Computed values

r2SCAN+rVV10 run on C6H4B2O4 (Pbca) finished: hole effective mass along [010] = 11 m_e, hole effective mass along the a axis = 31 m_e
r2SCAN run on CsC2O2 (C2/m) finished: hole effective mass along [010] = 2.9 m_e, hole effective mass mh* at 4° to the [10−1] axis = 12 m_e, hole effective mass at 27° from the normal to the ab plane = 18 m_e
r2SCAN run on Li5PS4F2 (Amm2) finished: hole effective mass along [010] = 0.70 m_e, effective hole mass along the crystallographic c axis = 2.6 m_e, hole effective mass along the a axis = 2.6 m_e
r2SCAN run on HgZn2PuO6 (P1) finished: hole effective mass mh* at 11° to the [01−1] axis = 2.9 m_e, hole effective mass mh* at 20° to the [1−1−1] axis = 8.5 m_e, m* of holes at 14° from the a-axis = 11 m_e